GGA-PBEsol predicts that the Σ21 (541)[-111] symmetric tilt grain boundary in bcc Nb (remark: the same calculation in r2SCAN missed its lab check; may depend on the cell's size) has a GB energy of 0.995 J m-2.
r²SCAN predicts that the [010]-tilt symmetric (105) grain boundary in WSi₂ (C11b structure) (remark: not checked against measurements) has a GB energy of 1.802 J m-2 and an excess volume per unit area of 0.25 Å.
GGA-PBEsol predicts that the (121) twin boundary in MnP-type NiSi (remark: not checked against measurements) has a GB energy of 1.003 J m-2.
GGA-PBEsol gives the asymmetric 46.8° grain boundary (1 -12 8)/(14 -3 2) (Σ19) in fluorite CoSi2 (remark: not checked against measurements; a lower structure may exist; may depend on the cell's size) a GB energy of 1.36 J m-2.
r²SCAN gives the (30-34)[1-210] symmetrical tilt boundary in hexagonal close-packed osmium (remark: this method missed its lab check) a GB energy of 2.335 J m-2 and an excess volume per unit area of 0.27 Å.
r²SCAN gives the Σ3 (112)[1-10] symmetric tilt grain boundary in CsCl-type IrAl (remark: not checked against measurements) a GB energy of 0.603 J m-2 and an excess volume per unit area of 0.17 Å.
r²SCAN predicts that the Σ11 (110)/(-7 -7 12)[1-10] asymmetric tilt grain boundary in bcc W (remark: this method missed its lab check) has a GB energy of 2.793 J m-2 and an excess volume per unit area of 0.30 Å.
r²SCAN predicts that the (10-12) twinning boundary in the WC-type phase of MoP (remark: not checked against measurements) has a GB energy of 1.36 J m-2 and an excess volume per unit area of 0.09 Å.
r²SCAN predicts that the Σ15 (5-12)[11-2] symmetric tilt grain boundary in diamond-cubic C (remark: not checked against measurements; a lower structure may exist) has a GB energy of 4.534 J m-2 and an excess volume per unit area of 0.20 Å.
r²SCAN predicts that the Σ17 (410)[001] symmetric tilt grain boundary in rock-salt HfN (remark: not checked against measurements) has a GB energy of 2.002 J m-2 and an excess volume per unit area of 0.83 Å.
GGA-PBEsol gives the Σ17 (223)[1-10] symmetric tilt grain boundary in L12 Al3Sc (remark: not checked against measurements) a GB energy of 0.799 J m-2.
RPBE predicts that the Σ21 (111) twist grain boundary in fluorite NiSi2 (remark: not checked against measurements) has a GB energy of 0.658 J m-2.
GGA-PBEsol predicts that the (41-53) twin boundary of WC (WC structure) (remark: not checked against measurements) has a GB energy of 4.058 J m-2.
GGA-PBEsol predicts that the asymmetric 40.5° grain boundary (5 -14 3)/(-5 -13 6) (Σ23) in bcc Mo (remark: not checked against measurements) has a GB energy of 2.05 J m-2.
RPBE gives the asymmetric 60° grain boundary (3 1 -12)/(0 0 1) in D023 Al3Zr (remark: not checked against measurements) a GB energy of 1 J m-2.
HSE gives the Σ19 (532)[-111] symmetric tilt grain boundary in diamond-cubic Si (remark: not checked against measurements) a GB energy of 0.875 J m-2.
RPBE gives the (210) twin boundary of C54-type TiSi₂ (lattice parameters labelled so that a < b < c) (remark: not checked against measurements) a GB energy of 1.551 J m-2.
r²SCAN predicts that the Σ15 (5-12)[11-2] symmetric tilt grain boundary in fcc Ir (remark: this method missed its lab check) has a GB energy of 1.858 J m-2 and an excess volume per unit area of 0.40 Å.
r²SCAN predicts that the Σ73 (981)[-111] symmetric tilt grain boundary in fcc Cu (remark: this method missed its lab check; may include another fault beside the boundary; a lower structure may exist; may depend on the cell's size) has a GB energy of 0.607 J m-2 and an excess volume per unit area of 0.16 Å.
GGA-PBEsol predicts that the Σ31 (651)[-111] symmetric tilt grain boundary in CsCl-type RuAl (remark: not checked against measurements) has a GB energy of 1.571 J m-2.
r²SCAN gives the (30-34)[1-210] symmetric tilt grain boundary in hcp Zr (remark: this method missed its lab check; r2SCAN puts another bulk phase lower; may depend on the cell's size) a GB energy of 0.566 J m-2 and an excess volume per unit area of 0.06 Å.
RPBE gives the (43-73) twin grain boundary in WC-structure TaN (remark: not checked against measurements) a GB energy of 2.365 J m-2.
RPBE predicts that the Σ19 (116)[1-10] symmetric tilt grain boundary in fcc Rh (remark: the same calculation in r2SCAN missed its lab check) has a GB energy of 1.257 J m-2.
RPBE gives the Σ25(710)[001] symmetric tilt GB in bcc Ta (remark: the same calculation in r2SCAN missed its lab check) a GB energy of 1.090 J m-2.